Calculated properties

rev-vdW-DF2 run on CH3OH on Mo(110) at an initial Cp coverage of 2.3 nm⁻², 1.75 nm² of surface per periodic cell finished: minimum adsorbate–surface O–Mo distance = 2.34 Å, d_C–H of the adsorbed species = 1.10 Å, d_C–O of the adsorbed species = 1.44 Å, d_O–H of the adsorbed species = 1.00 Å